{"formula": "AlLa2", "sg": "P4/mmm, no. 123", "case": "in the MgLa2 lattice", "xc": "r2SCAN", "DOS within ~0.2 eV of E_F [states/eV per atom]": 1.096, "Drude plasma energy ħω_p averaged over directions [eV]": 2.869, "Drude plasma frequency for light polarized in the basal plane [eV]": 3.106, "free-carrier plasma energy in the c direction [eV]": 2.324, "mean ρ_0 × λ over crystal directions [10⁻¹⁶ Ω m²]": 21.49, "basal-plane ρλ [10⁻¹⁶ Ω m²]": 18.59}
{"formula": "MnAlSn", "sg": "Pnma, no. 62", "xc": "PBEsol", "shear modulus (VRH average) [GPa]": 82.21, "polycrystalline Young's modulus (Hill) [GPa]": 205.8, "Poisson's ratio (Hill)": 0.252, "polycrystalline longitudinal sound velocity [km s⁻¹]": 5.816, "transverse sound velocity v_t of the polycrystalline aggregate [km s⁻¹]": 3.351}
{"formula": "TlCdFCl2", "sg": "P2_1/m, no. 11", "xc": "HSE06", "computed direct band gap [eV]": 4.632}
{"formula": "corundum-type vanadium(III) oxide", "sg": "R-3c, no. 167", "case": "-2.4% (10-10) biaxial strain", "xc": "PBEsol", "DOS within ~0.2 eV of E_F [states/eV per atom]": 0.378, "spin polarization near the Fermi level [%]": 38.94, "largest atomic spin magnetic moment [μB]": 0.837, "measured": "unstrained V2O3 (R-3c): ordered moment = 1.2 μB (for V)"}
{"formula": "Y3ScO", "sg": "Pm-3m, no. 221", "xc": "rVV10", "DOS within ~0.4 eV of E_F [states/eV per atom]": 1.204}
{"formula": "SnSi2", "sg": "I41/amd", "xc": "GFN1-xTB (tight binding)", "V/N [Å3/atom]": 25.0}
{"formula": "Mg2PdO4", "sg": "Cmmm", "xc": "vdW-DF3-opt2", "harmonic mean of the directional hole effective masses [m_0]": 1.921}
{"formula": "LaYAgZn", "sg": "F-43m", "xc": "HSE06", "lowest zone-center optical phonon frequency (negative if imaginary) [cm⁻¹]": 73.15}
{"formula": "AgAl4", "sg": "R-3m, no. 166", "case": "+2% axial strain in the [11-20] direction", "xc": "PET-OMAD-S (machine-learned potential)", "remark": "without LO-TO splitting", "maximum zone-center phonon frequency (no LO-TO splitting) [cm⁻¹]": 324}
{"formula": "RbBeCl3", "sg": "Cmc2_1, no. 36", "xc": "r2SCAN", "V/N [Å3/atom]": 27.1}
{"formula": "face-centered cubic gold", "xc": "HSE06", "DOS within ~0.4 eV of E_F [states/eV per atom]": 0.270}
{"formula": "NbRuIrCo", "sg": "Pmmm, no. 47", "xc": "HSE06", "V/N [Å3/atom]": 13.5}
{"formula": "TaMo2S2Se4", "sg": "P3m1, no. 156", "xc": "HSE06", "remark": "doubtful: it includes the strain energy of another functional's geometry", "ΔE_f [eV per atom]": -0.64}
{"formula": "Tl2Ga2Se3Te", "sg": "R3m, no. 160", "case": "+1.6% (0001) biaxial strain", "xc": "r2SCAN+D3(BJ)", "strain component in the direction normal to (0001) [%]": -1.220}
{"formula": "CuGeSbTe", "sg": "R3m, no. 160", "case": "+3.6% shear, axes [0001] and [11-20]", "xc": "PET-OMAD-S (machine-learned potential)", "remark": "without LO-TO splitting", "maximum zone-center phonon frequency (no LO-TO splitting) [cm⁻¹]": 230}
{"formula": "CdMg3O4", "sg": "Cmmm", "xc": "HSE06", "computed band gap E_g [eV]": 3.83}
{"formula": "HfW3B4", "sg": "Pmm2, no. 25", "xc": "GAM", "ΔE_f [eV per atom]": -0.78}
{"formula": "La2Al2Te", "sg": "R-3m, no. 166", "xc": "LDA", "DOS within ~0.2 eV of E_F [states/eV per atom]": 0.418}
{"formula": "MgCd3S2Te2", "sg": "Cm, no. 8", "xc": "r2SCAN", "a-axis lattice constant [Å]": 14.43, "lattice parameter b [Å]": 4.373, "c-axis length [Å]": 7.546, "mass per unit volume [g/cm³]": 4.837, "mean nearest-neighbour distance [Å]": 2.591, "lattice angle β of the conventional cell [°]": 101.0}
{"formula": "SmYO2Br2", "sg": "Imma", "case": "+1% biaxial strain in the (001) plane, other dimensions held", "xc": "MACE-MPA-0+D3(BJ) (machine-learned potential)", "E(ε) − E(0) [meV atom⁻¹]": 2.168, "avg. in-plane stress (+ = tension) [GPa]": 1.633}
{"formula": "KSmSe2", "sg": "R-3m, no. 166", "case": "under 1 GPa", "xc": "PBEsol", "lowest zone-center optical phonon frequency (negative if imaginary) [cm⁻¹]": 102.6}
{"formula": "NaInPbO4", "sg": "I-4, no. 82", "xc": "PBEsol", "m_e* [m_0]": 0.38}
{"formula": "Na2KPS4", "sg": "I-42m", "xc": "PBEsol", "remark": "without LO-TO splitting", "maximum zone-center phonon frequency (no LO-TO splitting) [cm⁻¹]": 531}
{"formula": "MgAuZn", "sg": "Pm", "xc": "HISS", "V/N [Å3/atom]": 16.7}